r2SCAN ΔSCF on r2SCAN+rVV10 geometries predicts that an O atom (in a molecule with no bond to the surface; bonded to C; accepting 2 H bonds from O) of intact adsorbed HCHO on amorphous SiO2 with a surface OH density of 4.1 nm⁻² (adsorbate coverage of 0.69 per nm²) (remark: its lab check passed, but had no case like this; one small patch, and a learned potential made the glass; the surface is metastable, as it has a lower form; at best metastable, as a reacted form is lower) has an initial-state contribution to the O 1s core-level shift relative to the substrate peak of 1.20 eV. r2SCAN ΔSCF on r2SCAN+rVV10 geometries gives a surface O atom (bonded to Mo of the adsorbate; 4.3 Å above the adsorbate-free surface's top heavy atom) beside reacted MoF6 (split into F5MoO (with O from the slab, on Hf) and F (on Hf)) on hydroxylated monoclinic HfO2(001), with 7.6 bridging OH per nm² (coverage 0.95 per nm²) (remark: its lab check passed, but had no case like this; other products may be lower) an initial-state contribution to the O 1s core-level shift relative to the substrate peak of 1.83 eV. r2SCAN ΔSCF on r2SCAN+rVV10 geometries gives a surface O atom (bonded to H and 2 La; donating an H bond to S; 0.1 Å below the adsorbate-free surface's top heavy atom; one of 2 alike) beside reacted H2S (split into SH (on La) and H (on O)) on hydroxylated h-La2O3(0001) with 10.0 OH nm⁻² (adsorbate coverage of 0.83 per nm²) (remark: its lab check passed, but had no case like this; one of several forms of this termination; the surface is metastable, as it has a lower form; the substrate's O line converged slowly; other products may be lower) an initial-state contribution to the O 1s core-level shift relative to the substrate peak of 0.39 eV. r2SCAN ΔSCF on r2SCAN+rVV10 geometries predicts that an O atom (bonded to H and C) of intact adsorbed HCOOH on (100)-oriented Si0.5Ge0.5 with a bare surface (tilted dimers, p(2×2) superstructure) (adsorbate coverage of 0.82 per nm²) (remark: not checked against measurements; one random arrangement of the alloy) has an initial-state contribution to the O 1s core-level shift relative to O bonded to H and C in gaseous HCOOH of 1.56 eV. r2SCAN ΔSCF on r2SCAN+rVV10 geometries gives an O atom (bonded to O, and to Ge of the surface; one of 2 alike) of intact adsorbed O3 on clean Ge(100)-p(2×2) with buckled dimers (adsorbate coverage of 0.78 per nm²) (remark: not checked against measurements; at best metastable, as a reacted form is lower) a ΔBE_initial(O 1s) vs O bonded to O in gas-phase O3 of -2.02 eV. r2SCAN ΔSCF on r2SCAN+rVV10 geometries predicts that an O atom (bonded to C; one of 3 alike) of intact adsorbed dicobalt hexacarbonyl tert-butylacetylene on bare α-Al2O3(0001) (coverage 0.73 per nm²) (remark: its lab check passed, but had no case like this; a bond of the surface opens) has an initial-state contribution to the O 1s core-level shift relative to the substrate peak of 4.25 eV. r2SCAN ΔSCF on r2SCAN+rVV10 geometries predicts that an O atom (bonded to C; O-C 1.14 Å) of intact adsorbed Ni(CO)4 on bare (010) surface of NiSi (space group Pnma, b < a and b < c) (adsorbate coverage of 0.89 per nm²) (remark: not checked against measurements; the thin slab distorts; the surface is metastable, as it has a lower form; partly dissociated, with a bond stretched by over 18%; at best metastable, as a reacted form is lower) has an O 1s BE shift, initial-state part (adsorbate-free surface WF added, reference: O bonded to C in gas-phase Ni(CO)4) of 0.27 eV. PBEsol ΔSCF on HSE06 geometries predicts that an O atom (bonded to 3 Al at 1.73 to 1.82 Å; 4.3 Å from the defect's centre; 3.0 Å into the amorphous Al2O3 from the interface) at an O vacancy (charge +1; spin moment 1 μB; 0.5 Å into the amorphous Al2O3 from the interface) in a stack of amorphous ZrO2/amorphous Al2O3 heterostructure (remark: atoms' shifts narrowly missed their lab check; one small model of the interface) has an initial-state O 1s binding energy shift relative to the same atom in the defect-free structure of 0.03 eV and an O 1s chemical shift due to final-state effects, relative to the same atom in the defect-free system of -0.03 eV. r2SCAN ΔSCF on r2SCAN+rVV10 geometries gives an O atom (bonded to C and Ru) of intact adsorbed Ru(acac)3 on pristine Mo(110) (adsorbate coverage of 0.65 per nm²) (remark: not checked against measurements; partly dissociated, with a bond stretched by over 18%; at best metastable, as a reacted form is lower) an O 1s binding-energy shift excluding final-state relaxation, with the pre-adsorption surface work function added (reference: O bonded to 2 H in gas-phase H2O) of 1.11 eV. r2SCAN ΔSCF gives the V_Hf–V_O center in zircon-type HfSiO4 (charge 0, atom: O with 1 O at 1.49 Å and 1 Si at 1.70 Å, 1.9 Å from the defect) (remark: such values missed their lab check) an O 1s initial-state CLS vs. defect-free bulk of 2.01 eV.